Computed values

When defect complex of an oxygen vacancy and an added nitrogen atom near the a-Al$_2$O$_3$/a-SiO$_2$ heterointerface (1.2 Å into the a-Al$_2$O$_3$ from interface 1) is calculated with hybrid DFT (HSE06) (remark: one site in one model; one charge is only metastable; the glass itself may hold the carrier; includes a wider rearrangement of the stack; this method missed its lab check), the (+3/+2) charge transition level above the a-Al$_2$O$_3$ VBM is -0.03 eV.